| Crystal | Symmetry | Case | Functional | Result |
|---|---|---|---|---|
| PbSb2Te4 | No. 166 | temperature: 600, bands: hse06, doping: 20 | Boltzmann transport with scattering in proportion to the density of states (r2SCAN's bands fitted to HSE06's, with spin-orbit coupling) | n-type Seebeck coefficient S (n = 10²⁰ cm⁻³, T = 600 K, scattering rate ∝ DOS) -15 uV/K; Seebeck coefficient at 600 K and a hole concentration of 10²⁰ cm⁻³ (scattering rate proportional to the DOS) 11 uV/K |
| Li2AgIn | F-43m | (110) surface | r2SCAN | E_vac − E_F 3.87 eV |